PbB2S2OF2 (Cm) was studied in rVV10, where its theoretical band gap equals 2.2 eV.
Within CAM-B3LYP, Li2MgThTe4 (P2/m) is found to have a V/N of 29 Å3/atom.
Within r²SCAN, barium aluminum tantalate (Fm-3m) (under an applied pressure of 8 GPa) is found to have a lattice parameter a of 7.866 Å, a volumetric mass density of 7.897 g/cm³, an avg. NN distance r_NN of 2.114 Å, a shortest bond length from Ba to its first coordination sphere of 2.781 Å, a longest Ba bond length in the first coordination shell of 2.781 Å and a relative volume change of -4.011 %.
Mg7Se6Te (R3m) was studied in DFT-LDA, where its theoretical band gap equals 1.2 eV.